Simulation summary

Crystal	System	Functional	Remark	Energy of the Mo interstitial or interstitialcy above the most stable state of Mo there [eV]
Mo diffusion along the coincidence interface of Ru(0001) with O-terminated α-quartz SiO2(0001)	matched at 13:4 surface cells, rotated by 13.9°, SiO2 strained by -0.9% and -0.9%	r²SCAN	this method missed its lab check; an idealized interface; metastable, as the host can rebuild around the defect	0.55